First-principles data

compound, space group, system, functional, V/N [A^3/atom]
La2YLuO6 (lanthanum yttrium lutetium oxide), "P3m1, #156", "(0001) biaxial strain, ε = -2.25%", PBE, 14.8
VPt2S6 (vanadium platinum sulfide), "C2/m, #12", -, LDA, 16.7
SrAl2ZrO6 (strontium aluminum zirconium oxide), "P4/mmm, #123", -, PET-MAD-S 1.6+D3(BJ) (machine-learned potential), 9.9
B2NP, "R3m, #160", -, r2SCAN, 8.8
GaVC2 (gallium vanadium carbide), "P63mc, #186", -, PBEsol, 11.9
ordered Mo0.5W0.5N, "P-6m2, #187", "P-6m2 site ordering, fraction of unlike pairs = 12%", PBE, 10.1
TeI2, "P42/mnm, #136", -, rev-vdW-DF2, 47.2
TiMnCuAs, I41/amd, -, PBE, 14.3
In2GaAlN4, P21, -, r2SCAN, 13.0
La-Gd-Ru-Sn compound LaGdRu6Sn4, "P6/mmm, #191", -, MACE-MPA-0 (machine-learned potential), 20.0
PbCdSe2 (lead cadmium selenide), "R3m, #160", -, SevenNet-l3i5 (machine-learned potential), 34.9
Al2AsSb, Pmn21, -, PET-OMat-S (machine-learned potential), 26.7